step HCOOH* → HCOO* + H* on hfac-precovered Rh(111) (1.3 hfac/nm²), 1.57 nm² cell, hfac: hexafluoroacetylacetonate
functional: rev-vdW-DF2
remark: this method missed its lab check on clean surfaces' barriers; any barrier to entering the layer is left out
transition-state energy relative to the gas-phase reactant: -0.42 eV